First-principles data

NaSe<sub>3</sub> (Imm2) was studied in r²SCAN, where its mass per unit volume equals 4.038 g/cm^3, its mean NN distance equals 2.477 Å, its a equals 3.638 Å, its unit-cell edge length b equals 7.429 Å, its lattice parameter c equals 7.908 Å and its average distance from the Se site to the atoms in its nearest-neighbour shell equals 2.297 Å.
Within r²SCAN, Al4CO4 (Cmc21) (+1% biaxial strain in the (001) plane, other dimensions held) (remark: without LO-TO splitting) is found to have a maximum zone-center phonon frequency (no LO-TO splitting) of 900 cm-1.
Within revTPSS, LaZnAl (P4/nmm) is found to have an enthalpy of formation of -0.34 eV/atom.
ordered Sn<sub>0.4</sub>Si<sub>0.1</sub>Ge<sub>0.5</sub> (R3m) was studied in GFN1-xTB (tight binding), where its cell volume per atom equals 27.6 A^3/atom.
Within SG4, Ag2ScGaSSe3 (P1) is found to have a hole effective mass (harmonic mean over directions) of 0.857 m₀, a G<sub>Hill</sub> of 10.43 GPa, a Hill Young's modulus E<sub>H</sub> of 28.48 GPa, a highest Gamma-point phonon wavenumber of the calculated cell of 354.6 cm-1, an E<sub>mix</sub> (ref. Ag<sub>2</sub>Ga<sub>2</sub>SSe<sub>3</sub> and Ag<sub>2</sub>Sc<sub>2</sub>SSe<sub>3</sub>, both C2) of 7.389 meV atom⁻¹ and a Poisson's ratio (Hill) of 0.365.
Within HSE, Zr4FeNi (P4/mmm) (remark: doubtful; without LO-TO splitting) is found to have a maximum zone-center phonon frequency (no LO-TO splitting) of 216 cm-1.
Within r²SCAN+SOC, PtRh<sub>2</sub>Cu (Cmmm) is found to have an electronic density of states near the Fermi level (within about 0.2 eV) of 1.448 states/eV per atom and an average v<sub>F</sub> of 2.985 10⁵ m/s.
Within r²SCAN+D3(BJ)-ATM, ordered Ge<sub>0.5</sub>Si<sub>2.5</sub>N<sub>4</sub> (F-43m) is found to have a cell volume per atom of 8.4 A^3/atom.
Li4AgCl5 (R3m) (-1% uniaxial strain along [1-100]) was studied in r²SCAN (remark: without LO-TO splitting), where its maximum zone-center phonon frequency (no LO-TO splitting) equals 429 cm-1.
TiMoCN (P4mm) was studied in MACE-MPA-0 (machine-learned potential) (remark: without LO-TO splitting), where its maximum zone-center phonon frequency (no LO-TO splitting) equals 629 cm-1.
LaAgO<sub>3</sub> (Ama2) was studied in GGA-PBEsol, where its v<sub>t</sub> (polycrystal) equals 2.705 km s⁻¹ and its Debye temperature from elastic constants equals 367.7 K.
AlCl3 (R-3) (at 1.5 GPa) was studied in HSE06+D3, where its a equals 5.872 Å, its lattice parameter c equals 17.12 Å, its mass per unit volume equals 2.598 g/cm^3, its mean NN distance equals 2.306 Å, its minimum first-shell distance around Cl equals 2.306 Å and its longest Cl bond length in the first coordination shell equals 2.307 Å. Experiment gives AlCl3 (hexagonal) at ambient pressure a density of 2.48 g/cm³.
BaMg<sub>2</sub>SeS<sub>2</sub> (Immm) (+3% uniaxial strain along [001], other dimensions held) was studied in HISS, where its calculated minimum direct band gap equals 3.090 eV.
Within MACE-MPA-0 (machine-learned potential), VTiCN (P4/nmm) is found to have a cell volume per atom of 9.5 A^3/atom.
Hf2TaNbC4 (Cmmm) was studied in GGA-PBEsol, where its intrinsic resistivity at 300 K equals 17.1 μΩ-cm.
Ta<sub>2</sub>Nb<sub>2</sub>CN (P3m1) was studied in GGA-PBEsol, where its lowest zone-center optical phonon frequency (negative if imaginary) equals 73.70 cm-1.